- Al2O3 [P63/mmc]: hybrid DFT (HSE06) calculated smallest direct gap 6.254 eV [observed: Al2O3 (hR10, R-3c): band gap 8.7 eV (ceramic, >99% purity)]
- In₂Pd [I4/mcm]: DFT-PBEsol bulk modulus 93 GPa
- ordered Mg₀.₂₅Cd₀.₂₅Hg₀.₅Te [Pm]: DFT-PBEsol formation energy -0.36 eV/atom
- kesterite CZTSe, (001)-plane biaxial strain: -2%: DFT (r2SCAN) (remark: doubtful: the gap is so narrow that the bands may be crossed or inverted) calculated smallest direct gap 0.089 eV [observed: unstrained Cu2ZnSnSe4 (tetragonal, I-4): band gap 1.0 eV]
- LaBa₂SbO₆ [Fm3̄m]: optB88-vdW calculated smallest direct gap 4.028 eV
- Zr2S [P63/mmc], +1.5% uniaxial strain along [0001], other dimensions held: GFN1-xTB (tight binding) density of states within about 0.2 eV of the Fermi level 4.204 states/eV per atom, energy relative to the unstrained cell 3.280 meV/atom, uniaxial stress, positive in tension 1.732 GPa
- AgVZr [P4/nmm]: DFT (r2SCAN) resistivity from phonons at 300 K (in the basal plane) 40.08 μΩ cm, resistivity from phonons at 300 K (along c) 74.14 μΩ cm, electron-phonon coupling constant λ 0.745, electrons' mean free path at 300 K 3.636 nm
- AlReGe [P4/nmm]: PET-OMAD-S (machine-learned potential) shear modulus (Hill average) 135.1 GPa, Young's modulus (Hill average) 327.7 GPa, elastic constant C11 334.9 GPa, elastic constant C12 124.2 GPa, elastic constant C13 106.8 GPa, elastic constant C33 363.8 GPa
- NbMoSi [P-62m]: MS2 volume 15.3 Å³/atom
- ordered Hf₀.₇₅Ti₀.₂₅Ir [Imm2]: DFT-PBEsol lowest optical phonon at the zone centre (negative if imaginary) 68.05 cm⁻¹
- PdNaCsH₂ [I4mm], (001)-plane biaxial strain: +1.5%: LMBJ calculated smallest direct gap 1.628 eV
- MgCdZn3S5 [R3m]: PET-OMat-S+D3(BJ) (machine-learned potential) (remark: without LO-TO splitting) highest zone-center phonon 398 cm-1
- AlSr₂O₃H [I4mm], (110)-plane biaxial strain: +1.5%: r²SCAN+rVV10 calculated smallest direct gap 4.769 eV
- Ga₂CdHf [P4/mmm]: PET-OMat-S (machine-learned potential) bulk modulus 92 GPa
- MnFeNiGa [F-43m], at 10 GPa: PBEsol+SOC density of states within about 0.2 eV of the Fermi level 0.615 states/eV per atom, largest spin moment on one atom 2.694 μB, largest orbital moment on one atom, in size 0.021 μB
- La3YLu2Se3S3 [Cm]: PET-MAD-S 1.6 (machine-learned potential) shear modulus (Hill average) 37.82 GPa, Young's modulus (Hill average) 98.16 GPa, highest zone-centre vibration of the computed cell 271.6 cm⁻¹, energy of mixing from LaYSeS and LaLuSeS in the R3m structure 0.703 meV/atom, Poisson's ratio (Hill average) 0.298, longitudinal speed of sound in a polycrystal 4.398 km/s